Ge₂Sc₂Te₅ [P3̄m1], P3̄m1 ordered phase, 14% dissimilar pairs
functional: PET-OMat-S (machine-learned potential)
remark: doubtful: it includes the strain energy of another functional's geometry
formation energy: -0.7 eV per atom

TiSiN [I4̄m2]
functional: PET-MAD-S 1.6 (machine-learned potential)
formation energy: -0.6 eV per atom